Calculated properties

LaIn2Al [No. 123] / vdW-DF2 (remark: without LO-TO splitting) / ω_max(Γ): 149 cm⁻¹
LuCuSnS3 [No. 11] / PBEsol (remark: without LO-TO splitting) / ω_max(Γ): 305 cm⁻¹